Si(111), with one Cl on each top Si atom, one impact of a neutral 25 eV Ar atom, incident along the normal, aimed at a point 0.1 Å from the highest Si atom, on a line that passes 0.10 Å from Cl 2.1 Å above the top and 0.10 Å from Si at the top, slab at 0 K by RPBE on r2SCAN geometries (remark: not checked against measurements; one trajectory, not a mean) -> lasting energy change (of the relaxed slab and whatever left it, at rest, over the untouched slab and the free projectile) 6.40 eV